Simulation summary

optB88-vdW//rev-vdW-DF2 gives Ru(PhEt)(chd) adsorbed on Ru(10-15) (PhEt: ethylbenzene, chd: 1,3-cyclohexadiene) (remark: the same calculation in rev-vdW-DF2 missed its lab check; a bond is so stretched that an adsorbate may be little more than its pieces; some starts fell apart, so it may be short-lived) an adsorption energy (negative values indicate binding) of -5.38 eV and a reaction energy of formation from solid ruthenium, gaseous CH₄ and gaseous H₂ of 9.43 eV.
HSE06-D3//r2SCAN+rVV10 predicts that aniline adsorbed on Si(111), with one Cl on each top Si atom (coverage 0.87 per nm², intact) (remark: not checked against measurements) has an E_ads (negative for stable adsorption) of -0.43 eV.
RPBE//rev-vdW-DF2 predicts that cyclo[CH₂CH₂CH₂CHCH]* on Si-terminated NbSi₂(101̄2) (remark: the same calculation in rev-vdW-DF2 missed its lab check) has an adsorption energy (negative values indicate binding) of -0.06 eV and a formation energy referenced to gas-phase CH₄ and H₂ of 5.32 eV.
optB88-vdW//rev-vdW-DF2 gives MoOCl₃/Mo(110) (remark: the same calculation in rev-vdW-DF2 missed its lab check; some starts fell apart, so it may be short-lived) an adsorption energy (negative values indicate binding) of -5.28 eV and a formation energy relative to Mo(s), HCl(g), H₂O(g) and H₂(g) of -6.03 eV.
ωB97M-V//r2SCAN+rVV10 gives MeOH adsorbed on fluorinated rutile SnO2(110), with 4.7 terminal F and 4.7 bridging F per nm² (coverage 0.78 per nm², intact) (remark: not checked against measurements; depends on the slab's thickness) an E_ads (negative for stable adsorption) of -0.84 eV.
r2SCAN+rVV10 predicts that trimethylsiloxy-functionalized α-cristobalite SiO₂(101) (2.4 OSiMe3 and 2.4 OH per nm²) with adsorbed PH₃ (coverage 0.61 per nm², intact) (remark: not checked against measurements; one of several forms of this termination) has an E_ads (negative for stable adsorption) of -0.34 eV.
HSE06-D3//r2SCAN+rVV10 gives HfI4 adsorbed on amorphous Si3N4 with 4.3 NH2 and 4.3 NH per nm² (coverage 0.86 per nm², intact) (remark: not checked against measurements; one small patch, and a learned potential made the glass; the surface is metastable, as it has a lower form; at best metastable, as a reacted form is lower in r2SCAN+rVV10) an E_ads (negative for stable adsorption) of -2.58 eV.
r2SCAN+rVV10 predicts that SiH2(NMe2)2 adsorbed on hydroxylated monoclinic ZrO2(-111), with 4.5 bridging OH per nm² (coverage 0.75 per nm², intact) (remark: not checked against measurements; a bond of the surface opens) has an E_ads (negative for stable adsorption) of -1.84 eV.
RPBE//rev-vdW-DF2 gives HF adsorbed on NiSi(111) exposing both Ni and Si atoms (remark: the same calculation in rev-vdW-DF2 missed its lab check) an adsorption energy (negative values indicate binding) of -0.06 eV.
RPBE-D3//r2SCAN+rVV10 predicts that HCl/hydroxylated bixbyite Y₂O₃(111), bridging OH density 3.1 nm⁻² (coverage 0.52 per nm², intact) (remark: not checked against measurements; at best metastable, as a reacted form is lower in r2SCAN+rVV10) has an E_ads (negative for stable adsorption) of -0.23 eV.
optB88-vdW//rev-vdW-DF2 gives CH2NH adsorbed on Si-terminated C54-TiSi2(111) (remark: the same calculation in rev-vdW-DF2 missed its lab check) an adsorption energy (negative values indicate binding) of -1.72 eV and a formation energy E_f with respect to gaseous CH₄, NH₃ and H₂ of 0.63 eV.
r2SCAN+rVV10//rev-vdW-DF2 gives H₂/Ir(211) (remark: the same calculation in rev-vdW-DF2 missed its lab check; some starts fell apart, so it may be short-lived) an adsorption energy (negative values indicate binding) of -0.07 eV.
RPBE//rev-vdW-DF2 gives Ni(CO)₄/Ni(111) (remark: the same calculation in rev-vdW-DF2 missed its lab check; some starts fell apart, so it may be short-lived) an adsorption energy (negative values indicate binding) of -1.13 eV and a formation energy relative to Ni(s), CH₄(g), H₂O(g) and H₂(g) of 7.09 eV.
RPBE//rev-vdW-DF2 predicts that RhH(PF₃)₄ adsorbed on the mixed aluminum/rhodium-terminated (110) face of RhAl already covered with 1.7 CH₃CH(CH₂)CH₃ species per square nanometer (1.77 nm² cell) (remark: the same calculation in rev-vdW-DF2 missed its lab check on clean surfaces) has an adsorption energy (negative values indicate binding) of 0.36 eV and an E_ads − E_ads(clean surface), positive if weaker of 0.02 eV.
rev-vdW-DF2//r2SCAN+rVV10 predicts that EtSH adsorbed on hydroxylated monoclinic HfO2(-111), with 2.3 terminal OH, 2.3 bridging OH and 2.3 H2O per nm² (coverage 0.76 per nm², intact) (remark: not checked against measurements) has an E_ads (negative for stable adsorption) of -0.79 eV.
rev-vdW-DF2 gives AlCl₂I adsorbed on the (110) facet of Al₃Ta with Al as the terminating layer (remark: this method missed its lab check) an adsorption energy (negative values indicate binding) of -2.44 eV and a formation energy relative to Al(s), HCl(g), HI(g) and H₂(g) of -5.34 eV.